Simulation summary

[DD-r²SCAN] alpha-Al2O3, nearest-neighbor Hf_Al–Zr_Al pair, charge-state-specific ground-state geometry (remark: the supercell may bias an open shell's anisotropy; not checked against measurements): rate of change of the formation energy with equibiaxial tensile strain in (001), charge -1, Fermi level at the top of the valence band = -735 meV/%, strain sensitivity of the defect formation energy under [100] uniaxial tensile stress, signed minimum over orientations (q = -1, Fermi level at VBM) = -302 meV/%, max. dE_f/dε over orientations (uniaxial stress ∥ [100], tensile ε > 0, q = -1, E_F = E_VBM) = -236 meV/%
[r²SCAN] ferroelectric orthorhombic HfO2, nearest-neighbor La_Hf–Mg_Hf pair, charge-state-specific ground-state geometry (remark: the supercell may bias an open shell's anisotropy; not checked against measurements): slope of the defect formation energy versus biaxial strain in the (001) plane (tensile positive) for charge state 0 = -143 meV/%, strain derivative of the defect formation energy under uniaxial tension along [100], charge state 0 = 69 meV/%